Computed values

[r2SCAN meta-GGA] lanthanum osmium oxide La₂OsO₅ (I4/m, No. 87): La 5d electron count per atom (filled states) = 1.1, VBM-referenced center of mass of the occupied La 5d partial DOS = -3.66 eV, La 4f electron count per atom (filled states) = 0.2, VBM-referenced center of mass of the occupied La 4f partial DOS = -2.57 eV, Os 5d electron count per atom (filled states) = 5.6, VBM-referenced center of mass of the occupied Os 5d partial DOS = -5.08 eV
[r2SCAN+rVV10 shifted to the HSE06 gap] LiGa(NH₂)₄ (P2₁, No. 4): long-wavelength refractive index = 1.62, optical permittivity ε_opt = 2.64, RI at 589 nm = 1.65, Δn(λ → ∞) = 0.023, birefringence Δn at 589 nm = 0.028, V-number = 43
[r2SCAN meta-GGA] PbPdO2 (Imma): compression modulus = 96 GPa
[r2SCAN meta-GGA] Am-Cr-Ga compound Am₂CrGa₆ (Fm3̄m, No. 225): orbital-resolved DOS at E_F for Am 6d (eV⁻¹ per Am atom) = 0.31, orbital-resolved DOS at E_F for Am 5f (eV⁻¹ per Am atom) = 0.59, orbital-resolved DOS at E_F for Cr 3d (eV⁻¹ per Cr atom) = 0.58, orbital-resolved DOS at E_F for Ga 4s (eV⁻¹ per Ga atom) = 0.034, orbital-resolved DOS at E_F for Ga 4p (eV⁻¹ per Ga atom) = 0.19
[r2SCAN+rVV10] TlGeSbO₄ (P2₁/m, No. 11): mean atomic volume = 17 Å3/atom
[r2SCAN meta-GGA] Cs₂SrAs₂O₇ (C2/c, No. 15): density of states effective mass for electrons = 0.47 m_e, effective density of states for electrons at T = 300 K = 8.1e+18 cm^-3, energy separation between the two lowest conduction bands = 0.78 eV, effective mass of holes = 11 m_e, m_dh* = 9.8 m_e, effective valence band density of states (300 K) = 7.7e+20 cm^-3
[r2SCAN meta-GGA] hafnium copper aluminum germanide Hf₃CuAl₃Ge₂ (P6̄2m, No. 189): density of electronic states at ε_F = 0.14 per eV per atom
[r2SCAN shifted to the HSE06 gap] Ca₂N₂S (C2/c, No. 15): long-wavelength refractive index = 2.41, optical permittivity ε_opt = 5.80, RI at 589 nm = 3.19, Δn(λ → ∞) = 0.612, birefringence Δn at 589 nm = 2.017, direct absorption edge (α = 1 μm⁻¹) = 1.82 eV
[r2SCAN+rVV10] CsTbSiS₄ (P2₁2₁2₁, No. 19): 11 component of the elastic stiffness tensor in Voigt notation = 55.7 GPa, 12 component of the elastic stiffness tensor in Voigt notation = 16.2 GPa, 13 component of the elastic stiffness tensor in Voigt notation = 11.3 GPa, 22 component of the elastic stiffness tensor in Voigt notation = 73.8 GPa, 23 component of the elastic stiffness tensor in Voigt notation = 11.7 GPa, 33 component of the elastic stiffness tensor in Voigt notation = 51.0 GPa
[r2SCAN meta-GGA] Mg-In compound Mg₅In₄ (I4/mmm, No. 139): L* value = 95, colour parameter a* = -1, CIELAB yellow-blue coordinate b* = 0.00, chroma (C*_ab) = 1
[r2SCAN meta-GGA] Ti-Nb-Au compound TiNb₆Au (Amm2, No. 38): unscreened Drude plasma frequency ħω_p = 5.24 eV, lowest of the three principal unscreened plasma energies = 5.12 eV, lowest volume plasmon energy E_p = 11.33 eV, plasmonic quality factor −ε_1/ε_2 at 633 nm = 0.39, solar energy absorption of an opaque layer = 32 %, visible light transmittance of a 10 nm film = 19 %
[r2SCAN meta-GGA] platinum boride PtB (P3̄m1, No. 164): ε″ (interband, 3 eV) = 14, ε″ (interband, 5 eV) = 9.2